First-principles data

crystal & case & method & remark & result \\
\hline
reaction N2H4* → 2 NH2* on Rh(111) precovered with 1.9 (MeCp) per nm² & supercell area of 1.57 nm² & RPBE//rev-vdW-DF2 & any barrier to entering the layer is left out & energy of the activated complex relative to the reactant in the gas phase 0.30 eV \\
SiH(CH$_{3}$)$_{3}$* → Si(CH$_{3}$)$_{3}$* + H* on acac-precovered Mo(110) (2.3 acac/nm²) & 1.75 nm² cell, acac: acetylacetonate & RPBE//rev-vdW-DF2 & the layer has a lower arrangement that the search missed & energy of the activated complex relative to the reactant in the gas phase 1.82 eV \\
surface reaction N$_{2}$H$_{4}$(ads) → 2 NH$_{2}$(ads) on Ru(10$\bar{1}$5) with 1.8 preadsorbed Cp ligands per nm² & supercell area of 1.69 nm² & optB88-vdW//rev-vdW-DF2 & the same calculation in rev-vdW-DF2 missed its lab check on clean surfaces' barriers; any barrier to entering the layer is left out & energy of the activated complex relative to the reactant in the gas phase -1.47 eV \\
Si$_{3}$H$_{8}$(ads) → SiH$_{3}$SiHSiH$_{3}$(ads) + H(ads) on Si-terminated TaSi$_{2}$(10$\bar{1}$2), CH$_{3}$O-precovered at 7.9 nm⁻² & supercell area of 1.53 nm² & optB88-vdW//rev-vdW-DF2 & the same calculation in rev-vdW-DF2 missed its lab check on clean surfaces' barriers; the layer has a lower arrangement that the search missed; the surface itself rearranges; counts from the reactant's rearranged layer; the top may be too high, as its layer is in a higher form than the reactant's; the search may have missed a lower arrangement of the layer; may include a further rebuilding of the surface; getting through the layer probably has a higher barrier; only an estimate, as no saddle converged; further bonds break past the saddle & energy of the activated complex relative to the reactant in the gas phase 1.28 eV \\
Cl loss from TiCl$_{4}$* to form TiCl$_{3}$* and Cl* on the Si-terminated (111) facet of C54-type TiSi$_{2}$ already bearing 5.9 I adatoms per nm² & supercell area of 1.36 nm² & RPBE//rev-vdW-DF2 & the layer has a lower arrangement that the search missed; any barrier to entering the layer is left out; only an estimate, as no saddle converged & energy of the activated complex relative to the reactant in the gas phase 1.13 eV \\
surface reaction SiH$_{3}$Cl* → SiH$_{2}$Cl* + H* over MnP-structured RhSi(011), Si-terminated, axes b < a < c, with a preadsorbed F density of 15.2 per nm² & supercell area of 1.58 nm² & optB88-vdW//rev-vdW-DF2 & the same calculation in rev-vdW-DF2 missed its lab check on clean surfaces' barriers; the layer has a lower arrangement that the search missed; the surface itself rearranges; counts from the reactant's rearranged layer; the top may be too high, as its layer is in a higher form than the reactant's; may include a further rebuilding of the surface; the layer is metastable; a lower path, on which other bonds change too, may exist; only an estimate, as no saddle converged; a reactant or product has no intact minimum & energy of the activated complex relative to the reactant in the gas phase 1.74 eV \\
reaction Al(N(CH3)2)2(Cp)* → Al(N(CH3)2)2* + (Cp)* on Al/Cu-terminated η2-CuAl(001) (axes b < c < a) & - & optB88-vdW//rev-vdW-DF2 & the same calculation in rev-vdW-DF2 missed its lab check; the barrier may be too low, as DFT didn't follow the whole path & energy of the activated complex relative to the reactant in the gas phase -2.55 eV \\
the reaction SiH3CH3* → CH3* + SiH3* on Si-terminated PtSi(011) (axes b < a < c) precovered with 6.3 Cl per nm² & 1.58 nm² cell & optB88-vdW//rev-vdW-DF2 & the same calculation in rev-vdW-DF2 missed its lab check on clean surfaces' barriers; only an estimate, as no saddle converged & energy of the activated complex relative to the reactant in the gas phase 1.89 eV \\
Ir(hfac)(CO)$_{2}$(ads) → Ir(hfac)(CO)(ads) + CO(ads) on Ir(111) bearing 11.2 Al atoms per square nanometre & 1.61 nm² cell, hfac: hexafluoroacetylacetonate & optB88-vdW//rev-vdW-DF2 & the same calculation in rev-vdW-DF2 missed its lab check on clean surfaces' barriers; the surface itself rearranges; the search may have missed a lower arrangement of the layer & energy of the activated complex relative to the reactant in the gas phase -5.09 eV \\
elementary step SiH$_{3}$Cl* → SiH$_{3}$* + Cl* on the Si termination of tetragonal MoSi$_{2}$(112) at 5.6 nm⁻² I precoverage & supercell area of 1.24 nm² & optB88-vdW//rev-vdW-DF2 & the same calculation in rev-vdW-DF2 missed its lab check on clean surfaces' barriers; the barrier may be too high, as the path starts above the reactants' lowest state; the surface itself rearranges; the layer rearranges into a higher form than its reference, and a lower one may exist; the search may have missed a lower arrangement of the layer & energy of the activated complex relative to the reactant in the gas phase 1.24 eV \\
Al(CH$_{3}$)$_{2}$Cl(ads) → Al(CH$_{3}$)$_{2}$(ads) + Cl(ads) on Al-terminated RuAl(100), PF$_{3}$-precovered at 1.9 nm⁻² & supercell area of 1.07 nm² & RPBE//rev-vdW-DF2 & - & energy of the activated complex relative to the reactant in the gas phase -0.44 eV; TS energy shift, covered minus clean surface, gas-referenced -0.03 eV \\
the reaction SiH3Cl* → SiH2Cl* + H* on Si-terminated Mo3Si(110) precovered with 17.0 O per nm² & 1.35 nm² cell & optB88-vdW//rev-vdW-DF2 & the same calculation in rev-vdW-DF2 missed its lab check on clean surfaces' barriers; the layer has a lower arrangement that the search missed; the surface itself rearranges; counts from the reactant's rearranged layer; the top may be too high, as its layer is in a higher form than the reactant's; the search may have missed a lower arrangement of the layer; may include a further rebuilding of the surface; only an estimate, as no saddle converged & energy of the activated complex relative to the reactant in the gas phase 3.90 eV \\
SiH$_{3}$CH$_{3}$(ad) → SiH$_{2}$CH$_{3}$(ad) + H(ad) on Ni/Si-terminated NiSi(111) precovered with 6.9 × 10¹⁴ Cl atoms/cm² & supercell area of 1.16 nm² & optB88-vdW//rev-vdW-DF2 & the same calculation in rev-vdW-DF2 missed its lab check on clean surfaces' barriers; the saddle has no imaginary mode on a rigid slab; the surface itself rearranges; any barrier to entering the layer is left out & energy of the activated complex relative to the reactant in the gas phase 0.18 eV \\
cleavage of adsorbed Ni(CH$_{2}$CHCH$_{2}$)$_{2}$ to adsorbed Ni(CH$_{2}$CHCH$_{2}$)(CH$_{2}$CCH$_{2}$) plus adsorbed H on Ni-terminated δ-Ni$_{2}$Si(100) (b < a < c) precovered to 22.9 Ni per nm² & supercell area of 1.05 nm² & optB88-vdW//rev-vdW-DF2 & the same calculation in rev-vdW-DF2 missed its lab check on clean surfaces' barriers; the program warned about an electronic state; only an estimate, as no saddle converged & energy of the activated complex relative to the reactant in the gas phase -2.54 eV \\
reaction Sc(acac)3* → Sc(acac)2* + acac* on Al/Sc-terminated Al3Sc(111) precovered with 15.3 Al per nm² & 2.03 nm² cell, acac: acetylacetonate & r2SCAN+rVV10//rev-vdW-DF2 & the same calculation in rev-vdW-DF2 missed its lab check on clean surfaces' barriers; the barrier may be far too high, as the path may not begin at the reactant's lowest pose; the surface itself rearranges; DFT didn't follow the whole path & energy of the activated complex relative to the reactant in the gas phase -1.40 eV \\
reaction TiCpCl3* → TiCl3* + (Cp)* on Al-terminated γ-TiAl(110) precovered with 19.0 Ti per nm² & supercell area of 1.37 nm² & optB88-vdW//rev-vdW-DF2 & the same calculation in rev-vdW-DF2 missed its lab check on clean surfaces' barriers; the barrier may be far too high, as the path may not begin at the reactant's lowest pose; the surface itself rearranges; the layer rearranges into a lower form than its reference; the path may rise further; only an estimate, as no saddle converged & energy of the activated complex relative to the reactant in the gas phase -5.29 eV \\
reaction SiCl3N(C(CH3)(NCH3))(CH3)* → Me-amd* + SiCl3* on Sc/Si-terminated ScSi(010) (axes c < a < b) & Me-amd: N,N'-dimethylacetamidinate & RPBE//rev-vdW-DF2 & only an estimate, as no saddle converged; a reactant or product has no intact minimum & energy of the activated complex relative to the reactant in the gas phase -0.15 eV \\
reaction AlH3(N(CH3)3)* → AlH2(N(CH3)3)* + H* on Al-terminated Al3Ti(110) precovered with 3.6 CH3CH(CH3)O per nm² & supercell area of 1.4 nm² & RPBE//rev-vdW-DF2 & the layer rearranges into a higher form than its reference, and a lower one may exist; the top lies below the separated reactants or products & energy of the activated complex relative to the reactant in the gas phase 1.11 eV; TS energy shift, covered minus clean surface, gas-referenced 1.58 eV \\